AlGa2PAs2 in I-4m2, No. 119, under biaxial strain of +1.6% in the (001) plane, other dimensions fixed by r2SCAN+D3(BJ) -> computed energy gap 1.6 eV